Simulation summary

Task: estimate the r2SCAN+rVV10 result for Sm6BiO12 (R-3, #148).
Answer: volume per atom 15 Å^3/atom

Q: What does phonons alone in r2SCAN, at 300 K give for TiNb4Mo3 (Pmmm, #47)?
A: The r2SCAN electron mean free path at 300 K, including any spin-orbit correction is 5.1 nm and the phonon-limited electrical resistivity at 300 K is 18.92 μΩ·cm.

Task: estimate the Boltzmann equation in r2SCAN result for MgBe2N2 (P-3m1, #164).
Answer: proportion of κL due to wave-like phonon tunnelling at 300 K (Boltzmann equation, r2SCAN) 0.69 %, κL,max/κL,min at 300 K (r2SCAN, BTE) 1.72, lattice thermal conductivity along the least conductive direction at 300 K (BTE, r2SCAN) 27.34 W m⁻¹ K⁻¹, r2SCAN average phonon linewidth-to-frequency ratio at 300 K 0.7 % and avg. lattice thermal conductivity (LTC) at 300 K with the r2SCAN meta-GGA 40.47 W m⁻¹ K⁻¹

Task: estimate the TASK result for Na2ZnGeO4 (Pc, #7).
Answer: calculated VBM–CBM gap 4.8 eV

Q: What does HSE06 give for 8H-SiC (P63mc, #186)?
A: The calculated VBM–CBM gap is 2.6 eV.
Measurements on it find a band gap of 2.86 eV (8H, indirect, exciton gap).

Q: What does DD-r2SCANH with spin-orbit coupling give for Cu3TaTe3S (R3m, #160)?
A: The calculated VBM–CBM gap is 1.7 eV.

Q: What does r2SCAN+rVV10 give for zinc-blende GaN?
A: The ρ is 6.15 g/cm3, the E_hull (compound itself excluded from the hull) is 7 meV atom⁻¹ and the cohesive energy per atom is 4.62 eV per atom.
Experiment gives GaN (F-43m) a density of 6.095 g/cm³ (zincblende). Experiment gives GaN (wurtzite, P63mc) a cohesive energy of 4.48 eV per atom.

Task: estimate the r2SCAN+rVV10 result for Ag2ReCl6 (R-3, #148).
Answer: formation energy -0.8 eV per atom